DFT results

[r²SCAN] rhodium monosilicide in Pnma: bulk modulus B0 = 218 GPa